| formula | space group | system | functional | surface energy per unit area [J/m^2] | experiment |
|---|---|---|---|---|---|
| β-Ga2O3 | - | (110) surface plane, thickness t = 9.0 Å | PBE | 1.28 | - |
| beta-tin Si | I4_1/amd, tetragonal | (001) surface plane, thickness t = 4.6 Å | SevenNet-0 (machine-learned potential) | 0.77 | Si (Fd-3m): surface energy 1.23 J/m² ({111} implied) |